Crystal & Space group & Case & Functional & Remark & Result \\
\hline
rhombohedral Ca$_4$NiO$_6$ & R-3c & cobalt dopant on a nickel site, substitution level 1/4 & r2SCAN & - & length of lattice vector a 9.094 angstrom; unit-cell parameter c 11.07 angstrom; average nearest-neighbor distance at the 6-coordinate dopant site 1.912 angstrom; per-atom volume change ΔV/V$_0$ -0.039 % \\
orthorhombic SnGe$_2$ & Imma & - & optB88-vdW & doubtful: it includes the strain energy of another functional's geometry & E$_{form}$ 0.07 eV/atom \\